{"formula": "AlSrGe", "sg": "P-6m2, hexagonal", "case": "r2SCAN-relaxed structure", "xc": "HSE06 hybrid DFT", "remark": "the lattice has imaginary phonons at 295 K in one or more functionals", "ballistic-limit conductance per cross-sectional area, current crossing the (0001) plane [×10¹⁵ S/m²]": 0.305, "ballistic-limit conductance per cross-sectional area, current crossing the (10-10) plane [×10¹⁵ S/m²]": 0.407, "ballistic-limit conductance per cross-sectional area, current crossing the (11-20) plane [×10¹⁵ S/m²]": 0.404, "ballistic-limit conductance per cross-sectional area, current crossing the (10-11) plane [×10¹⁵ S/m²]": 0.380}
{"formula": "C14 Laves phase Cu3Mg2Si", "xc": "DFT (PBEsol)", "remark": "not checked against measurements", "ballistic-limit conductance per cross-sectional area, current crossing the (0001) plane [×10¹⁵ S/m²]": 0.663, "ballistic-limit conductance per cross-sectional area, current crossing the (10-10) plane [×10¹⁵ S/m²]": 0.403, "ballistic-limit conductance per cross-sectional area, current crossing the (11-20) plane [×10¹⁵ S/m²]": 0.421, "ballistic-limit conductance per cross-sectional area, current crossing the (10-11) plane [×10¹⁵ S/m²]": 0.490, "mean ballistic G/A, averaged over all planes [×10¹⁵ S/m²]": 0.519}
{"formula": "polarite (BiPbPd2)", "case": "r2SCAN cell and atomic positions, with c > a > b", "xc": "r2SCAN + spin-orbit coupling", "ballistic-limit conductance per cross-sectional area, current crossing the (001) plane [×10¹⁵ S/m²]": 0.273, "ballistic-limit conductance per cross-sectional area, current crossing the (100) plane [×10¹⁵ S/m²]": 0.325, "ballistic-limit conductance per cross-sectional area, current crossing the (010) plane [×10¹⁵ S/m²]": 0.336, "ballistic-limit conductance per cross-sectional area, current crossing the (110) plane [×10¹⁵ S/m²]": 0.354, "ballistic-limit conductance per cross-sectional area, current crossing the (101) plane [×10¹⁵ S/m²]": 0.322, "ballistic-limit conductance per cross-sectional area, current crossing the (011) plane [×10¹⁵ S/m²]": 0.316}
{"formula": "Pt7Li", "sg": "Fm-3m, cubic", "xc": "LAK", "remark": "not checked against measurements", "ballistic-limit conductance per cross-sectional area, current crossing the (001) plane [×10¹⁵ S/m²]": 1.37, "ballistic-limit conductance per cross-sectional area, current crossing the (110) plane [×10¹⁵ S/m²]": 1.37, "ballistic-limit conductance per cross-sectional area, current crossing the (111) plane [×10¹⁵ S/m²]": 1.29, "mean ballistic G/A, averaged over all planes [×10¹⁵ S/m²]": 1.37}
{"formula": "Al9Ni2Sr", "sg": "P6/mmm, hexagonal", "case": "r2SCAN-relaxed structure", "xc": "HSE06 hybrid DFT", "ballistic-limit conductance per cross-sectional area, current crossing the (0001) plane [×10¹⁵ S/m²]": 0.424, "ballistic-limit conductance per cross-sectional area, current crossing the (10-10) plane [×10¹⁵ S/m²]": 0.346, "ballistic-limit conductance per cross-sectional area, current crossing the (11-20) plane [×10¹⁵ S/m²]": 0.345, "ballistic-limit conductance per cross-sectional area, current crossing the (10-11) plane [×10¹⁵ S/m²]": 0.415}
{"formula": "Ir3La7", "sg": "P6_3mc, hexagonal", "case": "r2SCAN-relaxed structure", "xc": "r2SCAN + spin-orbit coupling", "ballistic-limit conductance per cross-sectional area, current crossing the (0001) plane [×10¹⁵ S/m²]": 0.284, "ballistic-limit conductance per cross-sectional area, current crossing the (10-10) plane [×10¹⁵ S/m²]": 0.183, "ballistic-limit conductance per cross-sectional area, current crossing the (11-20) plane [×10¹⁵ S/m²]": 0.184, "ballistic-limit conductance per cross-sectional area, current crossing the (10-11) plane [×10¹⁵ S/m²]": 0.258}
{"formula": "PtSc2", "sg": "Pnma, orthorhombic", "case": "r2SCAN cell and atomic positions, with c > a > b", "xc": "DFT (PBEsol)", "ballistic-limit conductance per cross-sectional area, current crossing the (111) plane [×10¹⁵ S/m²]": 0.387}
{"formula": "Ir5Mg2B2As", "sg": "P4/mbm, tetragonal", "case": "r2SCAN-relaxed structure", "xc": "HSE06 hybrid DFT", "ballistic-limit conductance per cross-sectional area, current crossing the (001) plane [×10¹⁵ S/m²]": 0.652, "ballistic-limit conductance per cross-sectional area, current crossing the (100) plane [×10¹⁵ S/m²]": 0.278, "ballistic-limit conductance per cross-sectional area, current crossing the (110) plane [×10¹⁵ S/m²]": 0.275, "ballistic-limit conductance per cross-sectional area, current crossing the (101) plane [×10¹⁵ S/m²]": 0.626, "ballistic-limit conductance per cross-sectional area, current crossing the (111) plane [×10¹⁵ S/m²]": 0.604}
{"formula": "BaCd2", "sg": "Imma", "case": "r2SCAN structure, axes a < b < c", "xc": "LAK", "ballistic-limit conductance per cross-sectional area, current crossing the (111) plane [×10¹⁵ S/m²]": 0.267}
{"formula": "shandite-type Pb2Rh3Se2", "case": "r2SCAN-relaxed structure", "xc": "r2SCAN meta-GGA", "ballistic-limit conductance per cross-sectional area, current crossing the (0001) plane [×10¹⁵ S/m²]": 0.253, "ballistic-limit conductance per cross-sectional area, current crossing the (10-10) plane [×10¹⁵ S/m²]": 0.303, "ballistic-limit conductance per cross-sectional area, current crossing the (11-20) plane [×10¹⁵ S/m²]": 0.302, "ballistic-limit conductance per cross-sectional area, current crossing the (10-11) plane [×10¹⁵ S/m²]": 0.303}
{"formula": "RhGe4", "sg": "P3121", "case": "r2SCAN structure", "xc": "LAK", "ballistic-limit conductance per cross-sectional area, current crossing the (0001) plane [×10¹⁵ S/m²]": 0.288, "ballistic-limit conductance per cross-sectional area, current crossing the (10-10) plane [×10¹⁵ S/m²]": 0.161, "ballistic-limit conductance per cross-sectional area, current crossing the (11-20) plane [×10¹⁵ S/m²]": 0.159, "ballistic-limit conductance per cross-sectional area, current crossing the (10-11) plane [×10¹⁵ S/m²]": 0.212}
{"formula": "RuSb", "sg": "Pnma", "case": "r2SCAN structure, axes b < a < c", "xc": "r2SCAN + spin-orbit coupling", "ballistic-limit conductance per cross-sectional area, current crossing the (001) plane [×10¹⁵ S/m²]": 0.523, "ballistic-limit conductance per cross-sectional area, current crossing the (100) plane [×10¹⁵ S/m²]": 0.520, "ballistic-limit conductance per cross-sectional area, current crossing the (010) plane [×10¹⁵ S/m²]": 0.678, "ballistic-limit conductance per cross-sectional area, current crossing the (110) plane [×10¹⁵ S/m²]": 0.664, "ballistic-limit conductance per cross-sectional area, current crossing the (101) plane [×10¹⁵ S/m²]": 0.499, "ballistic-limit conductance per cross-sectional area, current crossing the (011) plane [×10¹⁵ S/m²]": 0.680}
{"formula": "Ca2Ni12As7", "sg": "P-6", "case": "r2SCAN structure", "xc": "r2SCAN meta-GGA", "ballistic-limit conductance per cross-sectional area, current crossing the (0001) plane [×10¹⁵ S/m²]": 0.606, "ballistic-limit conductance per cross-sectional area, current crossing the (10-10) plane [×10¹⁵ S/m²]": 0.310, "ballistic-limit conductance per cross-sectional area, current crossing the (11-20) plane [×10¹⁵ S/m²]": 0.306, "ballistic-limit conductance per cross-sectional area, current crossing the (10-11) plane [×10¹⁵ S/m²]": 0.564}
{"formula": "YPdAl", "sg": "Pnma", "case": "r2SCAN structure, axes b < a < c", "xc": "r2SCAN + spin-orbit coupling", "ballistic-limit conductance per cross-sectional area, current crossing the (001) plane [×10¹⁵ S/m²]": 0.295, "ballistic-limit conductance per cross-sectional area, current crossing the (100) plane [×10¹⁵ S/m²]": 0.369, "ballistic-limit conductance per cross-sectional area, current crossing the (010) plane [×10¹⁵ S/m²]": 0.401, "ballistic-limit conductance per cross-sectional area, current crossing the (110) plane [×10¹⁵ S/m²]": 0.411, "ballistic-limit conductance per cross-sectional area, current crossing the (101) plane [×10¹⁵ S/m²]": 0.364, "ballistic-limit conductance per cross-sectional area, current crossing the (011) plane [×10¹⁵ S/m²]": 0.392}
{"formula": "In2RhBa", "sg": "Cmcm, orthorhombic", "case": "after r2SCAN structural relaxation, unit cell with a < c < b", "xc": "LAK", "ballistic-limit conductance per cross-sectional area, current crossing the (001) plane [×10¹⁵ S/m²]": 0.376, "ballistic-limit conductance per cross-sectional area, current crossing the (100) plane [×10¹⁵ S/m²]": 0.432, "ballistic-limit conductance per cross-sectional area, current crossing the (010) plane [×10¹⁵ S/m²]": 0.244, "ballistic-limit conductance per cross-sectional area, current crossing the (110) plane [×10¹⁵ S/m²]": 0.416, "ballistic-limit conductance per cross-sectional area, current crossing the (101) plane [×10¹⁵ S/m²]": 0.410, "ballistic-limit conductance per cross-sectional area, current crossing the (011) plane [×10¹⁵ S/m²]": 0.356}
{"formula": "HfOs2", "sg": "P63/mmc", "case": "r2SCAN structure", "xc": "DFT (PBEsol)", "ballistic-limit conductance per cross-sectional area, current crossing the (0001) plane [×10¹⁵ S/m²]": 0.568, "ballistic-limit conductance per cross-sectional area, current crossing the (10-10) plane [×10¹⁵ S/m²]": 0.385, "ballistic-limit conductance per cross-sectional area, current crossing the (11-20) plane [×10¹⁵ S/m²]": 0.390, "ballistic-limit conductance per cross-sectional area, current crossing the (10-11) plane [×10¹⁵ S/m²]": 0.445}
{"formula": "AlY3C3", "sg": "Pmma, orthorhombic", "case": "r2SCAN cell and atomic positions, with c > a > b", "xc": "r2SCAN + spin-orbit coupling", "remark": "without dispersion, so weakly bound layers or chains may lie too far apart", "ballistic-limit conductance per cross-sectional area, current crossing the (111) plane [×10¹⁵ S/m²]": 0.349}
{"formula": "Ga3PdSr", "sg": "Cmcm, orthorhombic", "case": "r2SCAN cell and atomic positions, with b > a > c", "xc": "r2SCAN + spin-orbit coupling", "ballistic-limit conductance per cross-sectional area, current crossing the (001) plane [×10¹⁵ S/m²]": 0.364, "ballistic-limit conductance per cross-sectional area, current crossing the (100) plane [×10¹⁵ S/m²]": 0.354, "ballistic-limit conductance per cross-sectional area, current crossing the (010) plane [×10¹⁵ S/m²]": 0.288, "ballistic-limit conductance per cross-sectional area, current crossing the (110) plane [×10¹⁵ S/m²]": 0.347, "ballistic-limit conductance per cross-sectional area, current crossing the (101) plane [×10¹⁵ S/m²]": 0.362, "ballistic-limit conductance per cross-sectional area, current crossing the (011) plane [×10¹⁵ S/m²]": 0.357}
{"formula": "C15 Rh2La", "case": "r2SCAN-relaxed structure", "xc": "DFT (PBEsol)", "ballistic-limit conductance per cross-sectional area, current crossing the (001) plane [×10¹⁵ S/m²]": 0.431, "ballistic-limit conductance per cross-sectional area, current crossing the (110) plane [×10¹⁵ S/m²]": 0.406, "ballistic-limit conductance per cross-sectional area, current crossing the (111) plane [×10¹⁵ S/m²]": 0.401}
{"formula": "Cu2YSi2", "sg": "I4/mmm, tetragonal", "xc": "RPBE", "remark": "not checked against measurements", "ballistic-limit conductance per cross-sectional area, current crossing the (001) plane [×10¹⁵ S/m²]": 0.468, "ballistic-limit conductance per cross-sectional area, current crossing the (100) plane [×10¹⁵ S/m²]": 0.444, "ballistic-limit conductance per cross-sectional area, current crossing the (110) plane [×10¹⁵ S/m²]": 0.424, "ballistic-limit conductance per cross-sectional area, current crossing the (101) plane [×10¹⁵ S/m²]": 0.452, "ballistic-limit conductance per cross-sectional area, current crossing the (111) plane [×10¹⁵ S/m²]": 0.429, "mean ballistic G/A, averaged over all planes [×10¹⁵ S/m²]": 0.455}
{"formula": "AlZr2", "sg": "I4/mcm, tetragonal", "xc": "r2SCAN meta-GGA", "remark": "not checked against measurements", "ballistic-limit conductance per cross-sectional area, current crossing the (001) plane [×10¹⁵ S/m²]": 0.639, "ballistic-limit conductance per cross-sectional area, current crossing the (100) plane [×10¹⁵ S/m²]": 0.497, "ballistic-limit conductance per cross-sectional area, current crossing the (110) plane [×10¹⁵ S/m²]": 0.501, "ballistic-limit conductance per cross-sectional area, current crossing the (101) plane [×10¹⁵ S/m²]": 0.650, "ballistic-limit conductance per cross-sectional area, current crossing the (111) plane [×10¹⁵ S/m²]": 0.622, "mean ballistic G/A, averaged over all planes [×10¹⁵ S/m²]": 0.584}
{"formula": "Ga4Ba", "sg": "I4/mmm, tetragonal", "case": "r2SCAN-relaxed structure", "xc": "r2SCAN + spin-orbit coupling", "ballistic-limit conductance per cross-sectional area, current crossing the (001) plane [×10¹⁵ S/m²]": 0.253, "ballistic-limit conductance per cross-sectional area, current crossing the (100) plane [×10¹⁵ S/m²]": 0.416, "ballistic-limit conductance per cross-sectional area, current crossing the (110) plane [×10¹⁵ S/m²]": 0.367, "ballistic-limit conductance per cross-sectional area, current crossing the (101) plane [×10¹⁵ S/m²]": 0.401, "ballistic-limit conductance per cross-sectional area, current crossing the (111) plane [×10¹⁵ S/m²]": 0.363}
{"formula": "GaCu2Ba", "sg": "R-3m, rhombohedral", "case": "r2SCAN-relaxed structure", "xc": "DFT (PBEsol)", "ballistic-limit conductance per cross-sectional area, current crossing the (0001) plane [×10¹⁵ S/m²]": 0.229, "ballistic-limit conductance per cross-sectional area, current crossing the (10-10) plane [×10¹⁵ S/m²]": 0.627, "ballistic-limit conductance per cross-sectional area, current crossing the (11-20) plane [×10¹⁵ S/m²]": 0.605, "ballistic-limit conductance per cross-sectional area, current crossing the (10-11) plane [×10¹⁵ S/m²]": 0.618}
{"formula": "CsCl-type PdLu", "xc": "HSE06 hybrid DFT", "remark": "not checked against measurements", "ballistic-limit conductance per cross-sectional area, current crossing the (001) plane [×10¹⁵ S/m²]": 0.798, "ballistic-limit conductance per cross-sectional area, current crossing the (110) plane [×10¹⁵ S/m²]": 0.901, "ballistic-limit conductance per cross-sectional area, current crossing the (111) plane [×10¹⁵ S/m²]": 0.942, "mean ballistic G/A, averaged over all planes [×10¹⁵ S/m²]": 0.893}
{"formula": "TiRuP", "sg": "P-62m", "case": "r2SCAN structure", "xc": "DFT (PBEsol)", "ballistic-limit conductance per cross-sectional area, current crossing the (0001) plane [×10¹⁵ S/m²]": 0.784, "ballistic-limit conductance per cross-sectional area, current crossing the (10-10) plane [×10¹⁵ S/m²]": 0.333, "ballistic-limit conductance per cross-sectional area, current crossing the (11-20) plane [×10¹⁵ S/m²]": 0.333, "ballistic-limit conductance per cross-sectional area, current crossing the (10-11) plane [×10¹⁵ S/m²]": 0.683}
{"formula": "HfRuP", "sg": "P-62m", "case": "r2SCAN structure", "xc": "LAK", "ballistic-limit conductance per cross-sectional area, current crossing the (0001) plane [×10¹⁵ S/m²]": 0.706, "ballistic-limit conductance per cross-sectional area, current crossing the (10-10) plane [×10¹⁵ S/m²]": 0.280, "ballistic-limit conductance per cross-sectional area, current crossing the (11-20) plane [×10¹⁵ S/m²]": 0.280, "ballistic-limit conductance per cross-sectional area, current crossing the (10-11) plane [×10¹⁵ S/m²]": 0.619}
{"formula": "MoHfGe", "sg": "Pnma, orthorhombic", "case": "r2SCAN cell and atomic positions, with c > a > b", "xc": "DFT (PBEsol)", "ballistic-limit conductance per cross-sectional area, current crossing the (111) plane [×10¹⁵ S/m²]": 0.331}
{"formula": "Al7Cu2Ca3", "sg": "R-3m, rhombohedral", "case": "r2SCAN-relaxed structure", "xc": "r2SCAN meta-GGA", "ballistic-limit conductance per cross-sectional area, current crossing the (0001) plane [×10¹⁵ S/m²]": 0.346, "ballistic-limit conductance per cross-sectional area, current crossing the (10-10) plane [×10¹⁵ S/m²]": 0.511, "ballistic-limit conductance per cross-sectional area, current crossing the (11-20) plane [×10¹⁵ S/m²]": 0.522, "ballistic-limit conductance per cross-sectional area, current crossing the (10-11) plane [×10¹⁵ S/m²]": 0.506}
{"formula": "ZrSb2", "sg": "Pnnm, orthorhombic", "case": "r2SCAN cell and atomic positions, with b > a > c", "xc": "r2SCAN + spin-orbit coupling", "ballistic-limit conductance per cross-sectional area, current crossing the (111) plane [×10¹⁵ S/m²]": 0.0848}
{"formula": "Heusler SnCuRh2", "xc": "DFT (PBEsol)", "remark": "not checked against measurements", "ballistic-limit conductance per cross-sectional area, current crossing the (001) plane [×10¹⁵ S/m²]": 0.586, "ballistic-limit conductance per cross-sectional area, current crossing the (110) plane [×10¹⁵ S/m²]": 0.536, "ballistic-limit conductance per cross-sectional area, current crossing the (111) plane [×10¹⁵ S/m²]": 0.556, "mean ballistic G/A, averaged over all planes [×10¹⁵ S/m²]": 0.557}
{"formula": "Li2Pt", "sg": "P6/mmm", "xc": "r2SCAN meta-GGA", "remark": "not checked against measurements; the lattice has imaginary phonons at 295 K in one or more functionals", "ballistic-limit conductance per cross-sectional area, current crossing the (0001) plane [×10¹⁵ S/m²]": 0.872, "ballistic-limit conductance per cross-sectional area, current crossing the (10-10) plane [×10¹⁵ S/m²]": 0.326, "ballistic-limit conductance per cross-sectional area, current crossing the (11-20) plane [×10¹⁵ S/m²]": 0.317, "ballistic-limit conductance per cross-sectional area, current crossing the (10-11) plane [×10¹⁵ S/m²]": 0.725, "mean ballistic G/A, averaged over all planes [×10¹⁵ S/m²]": 0.563}
{"formula": "NiYGe3", "sg": "Cmmm, orthorhombic", "case": "after r2SCAN structural relaxation, unit cell with a < c < b", "xc": "r2SCAN + spin-orbit coupling", "ballistic-limit conductance per cross-sectional area, current crossing the (001) plane [×10¹⁵ S/m²]": 0.414, "ballistic-limit conductance per cross-sectional area, current crossing the (100) plane [×10¹⁵ S/m²]": 0.444, "ballistic-limit conductance per cross-sectional area, current crossing the (010) plane [×10¹⁵ S/m²]": 0.196, "ballistic-limit conductance per cross-sectional area, current crossing the (110) plane [×10¹⁵ S/m²]": 0.438, "ballistic-limit conductance per cross-sectional area, current crossing the (101) plane [×10¹⁵ S/m²]": 0.398, "ballistic-limit conductance per cross-sectional area, current crossing the (011) plane [×10¹⁵ S/m²]": 0.408}